Simulation summary

- solid Nd(iPr-guan)3, molecular crystal, space group C2/c, 4 formula units per primitive cell: r2SCAN+rVV10//rev-vdW-DF2 (remark: the same calculation in rev-vdW-DF2 missed its lab check on differences between like compounds) energy of sublimation in the static-lattice approximation 160.8 kJ mol⁻¹, estimated sublimation enthalpy ΔH_sub at 298 K (static ΔE_sub − 2RT) 155.8 kJ mol⁻¹
- solid Ti(C12H14NO)2(NMe2)2 (C12H14NO has SMILES CC([O-])=CC(C)=Nc1ccc(C)cc1), molecular crystal, space group P21/c, 4 formula units per primitive cell, hypothetical packing copied from the Hf analogue: PBE0-D4//rev-vdW-DF2 (remark: the same calculation in rev-vdW-DF2 missed its lab check on differences between like compounds) energy of sublimation in the static-lattice approximation 134.6 kJ mol⁻¹, estimated sublimation enthalpy ΔH_sub at 298 K (static ΔE_sub − 2RT) 129.6 kJ mol⁻¹, D4 dispersion correction to the static sublimation energy 164.2 kJ mol⁻¹
- solid Cr(C13H14)(CO)3 (C13H14 has SMILES C=CCC1C(C)=Cc2ccccc21), 4 formula units per primitive cell of the P21/c molecular crystal: r2SCAN+rVV10//rev-vdW-DF2 (remark: the same calculation in rev-vdW-DF2 missed its lab check on differences between like compounds) energy of sublimation in the static-lattice approximation 136.8 kJ mol⁻¹, estimated sublimation enthalpy ΔH_sub at 298 K (static ΔE_sub − 2RT) 131.9 kJ mol⁻¹
- the sublimation 1/2 Ti2(C11H17)2F6(s) → TiC11F3H17(g) (C11H17 has SMILES CCc1c(C)c(C)[c-](C)c1C), molecular crystal, space group P21/c, 8 formula units per primitive cell: rev-vdW-DF2 (remark: this method missed its lab check on differences between like compounds; this functional's sublimation energies depend on the pseudopotentials) energy of sublimation in the static-lattice approximation 106.2 kJ mol⁻¹, estimated sublimation enthalpy ΔH_sub at 298 K (static ΔE_sub − 2RT) 101.2 kJ mol⁻¹
- solid Ti(OCH2tBu)2(C6H6NO)2 (C6H6NO has SMILES [O-]Cc1ccccn1), molecular crystal, sp. gr. Cc, 2 formula units per primitive cell (half the conventional C-centred cell): r2SCAN-D4//rev-vdW-DF2 (remark: the same calculation in rev-vdW-DF2 missed its lab check on differences between like compounds) energy of sublimation in the static-lattice approximation 166.4 kJ mol⁻¹, estimated sublimation enthalpy ΔH_sub at 298 K (static ΔE_sub − 2RT) 161.4 kJ mol⁻¹, D4 dispersion correction to the static sublimation energy 96.6 kJ mol⁻¹
- solid C3H9BF3P (SMILES C[P+](C)(C)[B-](F)(F)F), molecular crystal, space group P21/m, 2 formula units per primitive cell: rev-vdW-DF2 (remark: this method missed its lab check on differences between like compounds; this functional's sublimation energies depend on the pseudopotentials) energy of sublimation in the static-lattice approximation 99.7 kJ mol⁻¹, latent heat of sublimation at 298 K 93.1 kJ mol⁻¹, energy required to separate the crystal into isolated molecules frozen at their crystal geometry 112.2 kJ mol⁻¹, ΔE_relax (isolated molecule, crystal geometry → optimized geometry) -12.5 kJ mol⁻¹
- solid Hf(C15H39N4Si3)(Me) (C15H39N4Si3 has SMILES C[Si](C)(C)[N-]CCN(CC[N-][Si](C)(C)C)CC[N-][Si](C)(C)C), molecular crystal, space group Pbca, 8 formula units per primitive cell, hypothetical packing copied from the Zr analogue: r2SCAN-D4//rev-vdW-DF2 (remark: the same calculation in rev-vdW-DF2 missed its lab check on differences between like compounds) energy of sublimation in the static-lattice approximation 107.3 kJ mol⁻¹, estimated sublimation enthalpy ΔH_sub at 298 K (static ΔE_sub − 2RT) 102.3 kJ mol⁻¹, D4 dispersion correction to the static sublimation energy 81.6 kJ mol⁻¹
- solid Co(C17H23)2 (C17H23 has SMILES CC(C)(C)c1c[c-](C(C)(C)C)c2ccccc12), molecular crystal, space group P21/c, 4 formula units per primitive cell: PBE0-D4//rev-vdW-DF2 (remark: the same calculation in rev-vdW-DF2 missed its lab check on differences between like compounds) energy of sublimation in the static-lattice approximation 131.6 kJ mol⁻¹, estimated sublimation enthalpy ΔH_sub at 298 K (static ΔE_sub − 2RT) 126.6 kJ mol⁻¹, D4 dispersion correction to the static sublimation energy 158.6 kJ mol⁻¹
- solid Mn(C13H9)(CO)3 (C13H9 has SMILES c1ccc2c(c1)cc1cccc[c-]12), crystalline molecular solid of P212121 symmetry, 8 formula units per primitive unit cell: r2SCAN+rVV10//rev-vdW-DF2 (remark: the same calculation in rev-vdW-DF2 missed its lab check on differences between like compounds) energy of sublimation in the static-lattice approximation 115.3 kJ mol⁻¹, estimated sublimation enthalpy ΔH_sub at 298 K (static ΔE_sub − 2RT) 110.4 kJ mol⁻¹
- solid Ti(C3H9SSi)2(C5H5)2 (C3H9SSi has SMILES C[Si](C)(C)[S-]), molecular crystal, space group P21/c, 8 formula units per primitive cell: r2SCAN+rVV10//rev-vdW-DF2 (remark: the same calculation in rev-vdW-DF2 missed its lab check on differences between like compounds) energy of sublimation in the static-lattice approximation 138.6 kJ mol⁻¹, estimated sublimation enthalpy ΔH_sub at 298 K (static ΔE_sub − 2RT) 133.7 kJ mol⁻¹
- formation of one gas-phase Cd2Br4 molecule from 2 formula units of solid CdBr2, layer structure, SG P63mc, 2 f.u./primitive cell: rev-vdW-DF2 (remark: this method missed its lab check on differences between like compounds; this functional's sublimation energies depend on the pseudopotentials) energy of sublimation in the static-lattice approximation 229.5 kJ mol⁻¹, latent heat of sublimation at 298 K 224.7 kJ mol⁻¹